Calculated properties

[rev-vdW-DF2] amorphous SiO2 with 4.1 OH/nm², band of the O-H stretch of hydrogen-bonded OH bonded to Si (one mode per cell) at the reacting site after the step O-H* + (O)2Hf(C5H5)(NMe2)* → (O)3Hf(C5H5)* + HNMe2 (earlier: HfCp(NMe2)3 binds at O-H and loses NMe2 as HNMe2, then the grafted group loses NMe2 as HNMe2 to another O-H), cell covering 1.5 square nanometres (remark: one small patch, and a learned potential made the glass; the product may have lower forms): avg. bond length (stretching bonds) = 0.980 Å